Calculated properties

SiHCl3(ads) → SiHCl2(ads) + Cl(ads) on Si-terminated NiSi2(111), CO-precovered at 7.8 nm⁻², A = 1.15 nm² by RPBE//rev-vdW-DF2 (remark: the layer has a lower arrangement that the search missed; the surface itself rearranges; counts from the reactant's rearranged layer; the top may be too high, as its layer is in a higher form than the reactant's; the layer is metastable; the barrier may be too low, as DFT didn't follow the whole path) → transition-state energy referenced to the vapour-phase reactant 1.20 eV